First-principles data

When SiSn [P3̄m1] is calculated with DFT (PBEsol), the mean Fermi velocity is 4.810 10⁵ m/s, the shear modulus (Hill average) is 19.24 GPa, the Young's modulus (Hill average) is 51.76 GPa, the elastic constant C11 is 71.55 GPa, the elastic constant C12 is 46.09 GPa and the elastic constant C13 is 38.57 GPa.
When AlP [P-6m2] is calculated with DFT (PBEsol), the density of states within about 0.2 eV of the Fermi level is 0.316 states/eV per atom, the mean Fermi velocity is 11.30 10⁵ m/s and the energy relative to the wurtzite structure is 406.3 meV/atom.
When KCu₂NbSe₄ [Ama2] (-0.8% equibiaxial strain in (001)) is calculated with DFT (PBE), the energy relative to the unstrained cell is 0.536 meV/atom and the mean in-plane stress, positive in tension is -0.306 GPa.
When Ga3AlPAs3 [Cm] (+1.6% biaxial strain in the (010) plane) is calculated with GLLB-SC, the hole mass (harmonic mean over directions) is 0.182 m_e.
When KBiHf₂O₆ [P4/mmm] is calculated with mBJ (remark: doubtful), the hole mass (harmonic mean over directions) is 1.984 m_e.
When ZrMo₇Si₈ [Pmmm] is calculated with MACE-MPA-0 (machine-learned potential) (remark: doubtful: it relaxed to a cell whose proportions differ from the given one's by over 8%), the formation energy is -0.11 eV/atom.
When Sr₃Zr₂RuO₉ [P4/mmm] is calculated with DFT-LDA (remark: doubtful: it includes the strain energy of another functional's geometry), the formation energy is -3.14 eV/atom.
When Pb₂HfTiO₆ [P4/mmm] is calculated with DFT (PBE), the volume is 13.5 Å³/atom.